r²SCAN+rVV10 run on hydroxylated m-HfO2(001) (7.6 bridging OH nm⁻²) after exchange of 5.7 OH nm⁻² for F, in-plane supercell area: 1.05 nm2 finished: vacuum-level shift ΔE_vac from the unmodified surface, with the slab-interior potential as reference = 0.90 eV
r²SCAN+rVV10 run on hydroxylated α-Al2O3(0001) (15.3 μ-OH nm⁻²) after adsorbing 4.4 HF nm⁻², in-plane supercell area: 1.37 nm2 (remark: a rebuilt layer, which a real surface needn't reach) finished: vacuum-level shift ΔE_vac from the unmodified surface, with the slab-interior potential as reference = 1.31 eV
r²SCAN+rVV10 run on rearranged NH2/NH-terminated amorphous Si3N4 after replacement of 2.6 NH2/nm² with Br, in-plane supercell area: 1.16 nm2 (remark: one patch of a glass that a learned potential made) finished: vacuum-level shift ΔE_vac from the unmodified surface, with the slab-interior potential as reference = 0.94 eV
r²SCAN+rVV10 run on initially clean Si(100)-p(2×2) with buckled dimers after adsorption of 5.1 Br atoms per nm², in-plane supercell area: 1.18 nm2 (remark: this method missed its lab check on level shifts) finished: vacuum-level shift ΔE_vac from the unmodified surface, with the slab-interior potential as reference = 0.40 eV
HSE06//r²SCAN+rVV10 run on hydroxylated α-quartz SiO2(0001) with 9.7 geminal silanols per nm², after adsorption of 5.6 HF per nm², in-plane supercell area: 1.44 nm2 finished: vacuum-level shift ΔE_vac from the unmodified surface, with the slab-interior potential as reference = -0.06 eV
r²SCAN+rVV10 run on fluorinated monoclinic ZrO2(001) with a bridging F density of 7.5 nm⁻², after HF adsorption at 0.9 nm⁻², in-plane supercell area: 1.07 nm2 finished: vacuum-level shift ΔE_vac from the unmodified surface, with the slab-interior potential as reference = 0.05 eV
RPBE//r²SCAN+rVV10 run on hydroxyl-terminated cubic bixbyite In2O3(111) carrying 3.4 bridging OH groups per nm², after 1.1 OH groups per nm² were each replaced by one F, in-plane supercell area: 1.78 nm2 finished: vacuum-level shift ΔE_vac from the unmodified surface, with the slab-interior potential as reference = 0.49 eV
rev-vdW-DF2//r²SCAN+rVV10 run on AlN(10-10), with one F on each top Al and one H on each top N, after adsorbing 6.5 HF per nm², 0.93 nm² cell (remark: a rebuilt layer, which a real surface needn't reach) finished: vacuum-level shift ΔE_vac from the unmodified surface, with the slab-interior potential as reference = -0.72 eV
RPBE//r²SCAN+rVV10 run on clean (110) surface of rutile-phase TiO2 following HBr adsorption to a coverage of 3.5 molecules/nm², in-plane supercell area: 1.15 nm2 (remark: sensitive to the slab's thickness) finished: vacuum-level shift ΔE_vac from the unmodified surface, with the slab-interior potential as reference = 0.64 eV